HfSiPS2 (space group P-3m1) by r²SCAN+rVV10 => E_f -1.15 eV atom⁻¹
CaFeGeO5 (space group C2/c) by r²SCAN => cell volume per atom 11.6 Å³ per atom